Calculated properties

compound	system	functional	remark	transition-state Rh–C bond length for the bond being broken [angstrom]	imaginary frequency of the transition state (magnitude, rigid slab) [1/cm]	q_ads(TS), net Bader charge [e]	ZPE difference between transition state and initial state [eV]
dissociation of adsorbed Rh(CH2CHCH2)(CH2CHCH) into adsorbed Rh(CH2CHCH2) and CH2CHCH on mixed Al/Rh-terminated RhAl(110) precovered with 11.9 aluminum atoms per nm²	A = 1.01 nm²	rev-vdW-DF2	DFT didn't follow the whole path	2.97	35	-4.09	-0.05
reaction RhCl(CO)2* → RhCl(CO)* + CO* on Si-terminated MnP-type RhSi(011) (axes b < a < c) precovered with 20.2 Rh per nm²	A = 1.58 nm²	rev-vdW-DF2	the surface itself rearranges	2.52	134	-0.72	-0.01